Simulation summary

According to r2SCAN+rVV10, a neutral O interstitial in ZrMnZn4 (F-43m) (24-atom cell, from the pure elements) (remark: doubtful: it includes the strain energy of another functional's geometry) has a formation energy of -2.9 eV.
According to optB88-vdW, a neutral zinc monovacancy (site 5 of 6) in ScNi2Zn10 (No. 2) (26-atom supercell, elemental reference states) (remark: doubtful: it includes the strain energy of another functional's geometry) has a formation energy of 1.4 eV.
At the r2SCAN+D3(BJ) level, a neutral zinc monovacancy (site 1 of 2) in TiRh4Zn2Ge (No. 123) (32-atom supercell, elemental reference states) shows a formation energy of 0.9 eV.
According to r2SCAN+SOC, a neutral indium-on-scandium antisite defect in ScIrCoIn (No. 216) (32-atom supercell, elemental reference states) has a formation energy of 2.0 eV.
At the r²SCAN level, a neutral nitrogen monovacancy (site 2 of 3) in MgTi4N5 (No. 71) (50-atom supercell, elemental reference states) shows a formation energy of 3.3 eV.
According to PET-OMat-S (machine-learned potential), a neutral nitrogen interstitial defect in Fe4CoPd2Ni (No. 123) (32-atom supercell, elemental reference states) has a formation energy of -0.3 eV.
At the r2SCAN+rVV10 level, a neutral rhodium-on-silver antisite defect in Rh2AgSe4 (No. 141) (28-atom supercell, elemental reference states) (remark: doubtful: it includes the strain energy of another functional's geometry) shows a formation energy of 0.0 eV.
At the GGA-PBEsol level, a neutral platinum monovacancy (site 3 of 4) in FePt9Ga2 (No. 123) (48-atom supercell, elemental reference states) (remark: not the ground state) shows a formation energy of 1.2 eV.
At the PET-OMAD-S (machine-learned potential) level, a neutral C-on-B antisite in LaB2C (R-3m) (48-atom cell, from the pure elements) shows a formation energy of 0.6 eV.
According to GGA-PBEsol, a neutral lithium interstitial defect in SiSn (No. 69) (Si-rich case, periodic cell with 48 atoms) has a formation energy of -0.4 eV.
At the GGA-PBEsol level, a neutral iridium monovacancy in Ba2IrAgN (No. 123) (30-atom supercell, elemental reference states) shows a formation energy of 2.6 eV.
At the r²SCAN level, a neutral copper self-interstitial in K2AgCuF6 (No. 139) (30-atom supercell, elemental reference states) shows a formation energy of 0.9 eV.
At the DFT-LDA level, a neutral tantalum monovacancy (9-fold site) in Ta3Cu2 (No. 139) (Cu-rich case, periodic cell with 25 atoms) (remark: doubtful: it includes the strain energy of another functional's geometry) shows a formation energy of 3.6 eV.
At the PET-OMat-S (machine-learned potential) level, a neutral Ta-on-Ru antisite (next to 4 Ta and 4 Ti) in Ti3Ta2NbRu6 (P-3m1) (36-atom cell, from the pure elements) shows a formation energy of 0.4 eV.
At the GGA-PBEsol level, a neutral magnesium-on-tin antisite defect in MgLaSn (No. 129) (24-atom supercell, elemental reference states) shows a formation energy of 2.1 eV.
At the r²SCAN level, a neutral scandium monovacancy (3-fold site) in Sc3C2 (No. 164) (C-rich case, periodic cell with 35 atoms) shows a formation energy of 4.2 eV.
At the MACE-MPA-0 (machine-learned potential) level, a neutral gallium-on-zirconium antisite defect (8-fold site) in Zr3Ru4Ga (No. 123) (32-atom supercell, elemental reference states) shows a formation energy of 0.6 eV.
According to r²SCAN, a neutral gold monovacancy (site 3 of 5) in Au12Ag3Cu (No. 123) (32-atom supercell, elemental reference states) has a formation energy of 0.7 eV.
According to PET-MAD-S 1.6 (machine-learned potential), a neutral tellurium-on-selenium antisite defect (next to 5 Pb and 1 Sn) in Pb3SnSe3Te (No. 38) (32-atom supercell, elemental reference states) has a formation energy of 0.2 eV.
According to r²SCAN, a neutral boron interstitial defect in Y6Zn5Sn (No. 71) (24-atom supercell, elemental reference states) has a formation energy of 0.8 eV.
According to r2SCAN+rVV10, a neutral Sr vacancy (12-fold site) in Sr3Mn2O7 (I4/mmm) (48-atom cell, from the pure elements) (remark: not the ground state; doubtful: it includes the strain energy of another functional's geometry) has a formation energy of 10.2 eV.
At the r²SCAN level, a neutral fluorine monovacancy (site 5 of 6) in K2AsHF6 (No. 1) (30-atom supercell, elemental reference states) shows a formation energy of 4.5 eV.
At the HSE level, a neutral scandium-on-strontium antisite defect in Sr2ScTiO6 (No. 12) (30-atom supercell, elemental reference states) (remark: doubtful: it includes the strain energy of another functional's geometry) shows a formation energy of -3.8 eV.
At the SG4 level, a neutral Ga vacancy (next to 2 Ga and 4 Zn) in Zn3Ga5 (R-3m) (32-atom cell, Ga-rich) (remark: doubtful: it includes the strain energy of another functional's geometry) shows a formation energy of 0.5 eV.